Computed values

Calculations on Ru3CuAl2 [P3m1] with mBEEF yield a density of states N(E) averaged over approximately E_F ± 0.2 eV of 0.839 states/eV per atom.
With r²SCAN, we obtain for Au2CdPbS3Te [Cm] (remark: doubtful: the cell's symmetry or starting geometry may have kept it from a lower structure) a density of states N(E) averaged over approximately E_F ± 0.2 eV of 0.449 states/eV per atom.
With SCAN+rVV10, we obtain for NbCoNi [No. 63] a density of states N(E) averaged over approximately E_F ± 0.2 eV of 0.726 states/eV per atom.
With OFR2, we obtain for LaFeCN [No. 129] (at p = 15 GPa) a density of states N(E) averaged over approximately E_F ± 0.2 eV of 0.375 states/eV per atom.
With rSCAN, we obtain for Hf2VRu [No. 123] (remark: not the ground state) a density of states N(E) averaged over approximately E_F ± 0.2 eV of 0.536 states/eV per atom, an average electron speed at the Fermi level of 3.163 10⁵ m/s, an electron spin polarization in an energy window around E_F of -60.18 % and a maximum spin magnetic moment on a single atom of 2.038 Bohr magnetons.
Calculations on MnPt4CoNi3 [No. 44] (+1% biaxial strain parallel to (001)) with r²SCAN yield a density of states N(E) averaged over approximately E_F ± 0.2 eV of 0.790 states/eV per atom, an electron spin polarization in an energy window around E_F of -37.51 %, a maximum spin magnetic moment on a single atom of 3.856 Bohr magnetons, an elastic strain energy of 3.002 meV atom⁻¹ and an avg. in-plane stress (+ = tension) of 3.479 GPa.
With GGA-PBEsol, we obtain for ZrMoSe4 [Cm] a density of states N(E) averaged over approximately E_F ± 0.2 eV of 0.589 states/eV per atom.
With GGA-PBEsol, we obtain for RuTi3Al4 [No. 123] (with the lattice vectors of RuCu3Al4) a density of states N(E) averaged over approximately E_F ± 0.2 eV of 0.821 states/eV per atom, a second-order elastic constant C11 of 373.7 GPa, a second-order elastic constant C12 of 93.52 GPa, a second-order elastic constant C13 of 256.2 GPa, a second-order elastic constant C33 of 235.7 GPa and a second-order elastic constant C44 of 147.1 GPa.
Calculations on Hf4Ru3Zn [P4/mmm] (at 2 GPa) with HSE06 yield a density of states N(E) averaged over approximately E_F ± 0.2 eV of 0.147 states/eV per atom.
Calculations on Pt3Al [No. 221] (+2% biaxial (111) strain at constant perpendicular cell length) with LAK yield a density of states N(E) averaged over approximately E_F ± 0.2 eV of 0.728 states/eV per atom, an average electron speed at the Fermi level of 3.808 10⁵ m/s, an elastic strain energy of 16.49 meV atom⁻¹ and an avg. in-plane stress (+ = tension) of 8.301 GPa.
Calculations on NiCo6Ge [No. 187] with GGA-PBEsol yield a density of states N(E) averaged over approximately E_F ± 0.2 eV of 1.171 states/eV per atom, an electron spin polarization in an energy window around E_F of -68.48 %, a maximum spin magnetic moment on a single atom of 1.437 Bohr magnetons, a MAE per atom (> 0 for easy axis) of 0.009 meV atom⁻¹, a MAE density (easy axis if positive) of 0.128 MJ/m³ and a m_L (most magnetic element) of 0.068 Bohr magnetons.
With LDA, we obtain for Ta4Mo3Ir [No. 47] (+2.4% biaxial (001) strain at constant perpendicular cell length) a density of states N(E) averaged over approximately E_F ± 0.2 eV of 0.592 states/eV per atom.
Calculations on Rh3NiCu2 [No. 99] with r²SCAN yield a density of states N(E) averaged over approximately E_F ± 0.2 eV of 1.187 states/eV per atom.
Calculations on Sr2CdGeN [P21/m] with vdW-DF2 yield a density of states N(E) averaged over approximately E_F ± 0.2 eV of 0.475 states/eV per atom.
Calculations on Co4Ru3Al [No. 8] with LDA (VWN) yield a density of states N(E) averaged over approximately E_F ± 0.2 eV of 1.198 states/eV per atom, an electron spin polarization in an energy window around E_F of -18.19 % and a maximum spin magnetic moment on a single atom of 1.399 Bohr magnetons.
With HSE06, we obtain for In3Sn4 [No. 12] a density of states N(E) averaged over approximately E_F ± 0.2 eV of 0.421 states/eV per atom.
With r²SCAN, we obtain for Nb5W2 [No. 139] a density of states N(E) averaged over approximately E_F ± 0.2 eV of 0.931 states/eV per atom.
Calculations on TaTiMn4B2 [No. 38] (+1.6% axial strain in the [100] direction) with r²SCAN (remark: doubtful) yield a density of states N(E) averaged over approximately E_F ± 0.2 eV of 0.589 states/eV per atom, an electron spin polarization in an energy window around E_F of 3.43 %, a maximum spin magnetic moment on a single atom of 2.605 Bohr magnetons, an elastic strain energy of 2.638 meV atom⁻¹ and a σ (uniaxial, tension positive) of 4.540 GPa.
With LDA, we obtain for B2 PdIn a density of states N(E) averaged over approximately E_F ± 0.2 eV of 0.377 states/eV per atom and an average electron speed at the Fermi level of 9.341 10⁵ m/s.
Calculations on InAl3N3P [No. 8] with GGA-PBEsol yield a density of states N(E) averaged over approximately E_F ± 0.2 eV of 0.107 states/eV per atom, a G_VRH of 38.41 GPa, a Young's modulus (Voigt–Reuss–Hill average) of 100.5 GPa, a Poisson's ratio (Hill) of 0.307, a longitudinal wave speed c_L in a polycrystal of 6.125 km s⁻¹ and a polycrystalline transverse sound velocity of 3.229 km s⁻¹.
Calculations on Nb2AlC MAX phase (under +2.4% shear between [1-100] and [11-20]) with GGA-PBEsol yield a density of states N(E) averaged over approximately E_F ± 0.2 eV of 0.396 states/eV per atom, an elastic strain energy of 2.935 meV atom⁻¹ and a shear stress τ of 2.728 GPa.
Calculations on Fe6In2SnSb [P-6m2] (on the lattice of Pd6In2SnSb) with r²SCAN yield a density of states N(E) averaged over approximately E_F ± 0.2 eV of 0.648 states/eV per atom, an electron spin polarization in an energy window around E_F of -57.42 % and a maximum spin magnetic moment on a single atom of 3.003 Bohr magnetons.
With TM, we obtain for Ru4ZnGa5 [No. 123] a density of states N(E) averaged over approximately E_F ± 0.2 eV of 0.557 states/eV per atom.
With TPSS, we obtain for L12 PtNi3 [No. 221] (under +3.6% shear between [110] and [001]) a density of states N(E) averaged over approximately E_F ± 0.2 eV of 1.479 states/eV per atom, an average electron speed at the Fermi level of 2.600 10⁵ m/s, an electron spin polarization in an energy window around E_F of -66.02 %, a maximum spin magnetic moment on a single atom of 0.722 Bohr magnetons, an elastic strain energy of 6.658 meV atom⁻¹ and a shear stress τ of 5.072 GPa.